| Crystal | Space group | Case | Functional | Remark | Result |
|---|---|---|---|---|---|
| orthorhombic NbRuB (niobium ruthenium boride) | Cmcm | (010) facet | r²SCAN | on (010), with the saddle 0.26 eV below the gas | barrier to splitting gaseous H2O in r2SCAN 0.00 eV |
| tetragonal intermetallic BaAu₁₂(101) surface | I4/mmm | - | r²SCAN | on the BaAu4 side of (101), O next to Au and Ba, H to Au | barrier to splitting gaseous H2O in r2SCAN 0.18 eV; barrier to splitting adsorbed H2O in r2SCAN 0.96 eV; transition-state energy for splitting H2O in r2SCAN 0.181 eV; energy of H2O's fragments side by side in r2SCAN -0.39 eV |
| orthorhombic intermetallic ThNi₂In(001) surface | Pmma | - | r²SCAN | on (001), with the saddle 0.05 eV below the gas | barrier to splitting gaseous H2O in r2SCAN 0.00 eV |
| A15 Ti3Ir | Pm-3n | (111) surface | r²SCAN | on (111), with the saddle 0.90 eV below the gas | barrier to splitting gaseous H2O in r2SCAN 0.00 eV |
| tetragonal TaMoN (tantalum molybdenum nitride) | P4/nmm | (001) facet | r²SCAN | on (001), with the saddle 0.24 eV below the gas | barrier to splitting gaseous H2O in r2SCAN 0.00 eV |
| orthorhombic intermetallic Ti₃MoNi(010) surface | Cmcm | - | r²SCAN | on (010), with the saddle 0.71 eV below the gas | barrier to splitting gaseous H2O in r2SCAN 0.00 eV |
| orthorhombic intermetallic Y₃Cu₁₁(011) surface | Immm | - | r²SCAN | on (011), with the saddle 0.49 eV below the gas | barrier to splitting gaseous H2O in r2SCAN 0.00 eV |
| Zr3N2 | R-3m | (0001) surface | the study of a molecule's splitting in DFT (r2SCAN, on a path from the gas that only a learned potential relaxed) | on (0001) | barrier to splitting gaseous H2O in r2SCAN 0.00 eV |